First-principles data

compound, symmetry, theory, result
BaO5RhSr2, Immm, r2SCAN meta-GGA, r.m.s. amplitude of vibration of rhodium parallel to the a axis at 298 K 0.053 Å; rms displacement u_rms of Rh along [010] at T = 298 K 0.060 Å; Rh c-axis RMS displacement at 298 K 0.055 Å; r.m.s. amplitude of vibration of oxygen parallel to the a axis at 298 K 0.090 Å; rms displacement u_rms of O along [010] at T = 298 K 0.103 Å; O c-axis RMS displacement at 298 K 0.082 Å
ClNd3O8Si2, Pnma, r2SCAN meta-GGA, r.m.s. amplitude of vibration of oxygen parallel to the a axis at 298 K 0.086 Å; rms displacement u_rms of O along [010] at T = 298 K 0.091 Å; O c-axis RMS displacement at 298 K 0.080 Å; r.m.s. amplitude of vibration of chlorine parallel to the a axis at 298 K 0.145 Å; rms displacement u_rms of Cl along [010] at T = 298 K 0.084 Å; Cl c-axis RMS displacement at 298 K 0.111 Å
GaO3Sc, R-3, r2SCAN meta-GGA, Sc c-axis RMS displacement at 298 K 0.066 Å; u_rms of Sc perpendicular to c at 298 K 0.063 Å; Ga c-axis RMS displacement at 298 K 0.065 Å; u_rms of Ga perpendicular to c at 298 K 0.060 Å; O c-axis RMS displacement at 298 K 0.074 Å; u_rms of O perpendicular to c at 298 K 0.068 Å
S5U2Zr, Pnma, r2SCAN meta-GGA, r.m.s. amplitude of vibration of uranium parallel to the a axis at 298 K 0.088 Å; rms displacement u_rms of U along [010] at T = 298 K 0.077 Å; U c-axis RMS displacement at 298 K 0.080 Å; r.m.s. amplitude of vibration of zirconium parallel to the a axis at 298 K 0.080 Å; rms displacement u_rms of Zr along [010] at T = 298 K 0.076 Å; Zr c-axis RMS displacement at 298 K 0.075 Å
MgMnS8Sc4, R3m, r2SCAN meta-GGA, Mg c-axis RMS displacement at 298 K 0.103 Å; u_rms of Mg perpendicular to c at 298 K 0.103 Å; Mn c-axis RMS displacement at 298 K 0.105 Å; u_rms of Mn perpendicular to c at 298 K 0.122 Å; Sc c-axis RMS displacement at 298 K 0.102 Å; u_rms of Sc perpendicular to c at 298 K 0.096 Å
Ba2MgAsP, Cmc21, r²SCAN+rVV10, r.m.s. amplitude of vibration of arsenic parallel to the a axis at 298 K 0.094 Å; rms displacement u_rms of As along [010] at T = 298 K 0.104 Å; As c-axis RMS displacement at 298 K 0.095 Å; r.m.s. amplitude of vibration of phosphorus parallel to the a axis at 298 K 0.091 Å; rms displacement u_rms of P along [010] at T = 298 K 0.104 Å; P c-axis RMS displacement at 298 K 0.112 Å
ZnBeTe2, Cm, r²SCAN+rVV10, r.m.s. amplitude of vibration of zinc parallel to the a axis at 298 K 0.113 Å; rms displacement u_rms of Zn along [010] at T = 298 K 0.117 Å; Zn c-axis RMS displacement at 298 K 0.112 Å; r.m.s. amplitude of vibration of beryllium parallel to the a axis at 298 K 0.109 Å; rms displacement u_rms of Be along [010] at T = 298 K 0.112 Å; Be c-axis RMS displacement at 298 K 0.112 Å
BaCr2K2O8, R-3m, r2SCAN meta-GGA, O c-axis RMS displacement at 298 K 0.149 Å; u_rms of O perpendicular to c at 298 K 0.163 Å